When the (100) surface of Cd2SeS in Pmn21 (8.6 Å film) is calculated with HSE06@PBE, the ionisation energy is 6.46 eV.

We ran r²SCAN on the trigonal AlBN₂ (112̄0) surface in P3m1 (4.3 Å film) and found that its ionisation energy is 5.11 eV.

When a sheet of 3R-MoSSe in R3m (2 layers) is calculated with HSE06@PBE (remark: doubtful), the ionisation energy is 5.93 eV.

When the (11-20) surface of ScAlN2 in R-3m (7.6 Å film) is calculated with HSE06, the ionisation energy is 4.35 eV.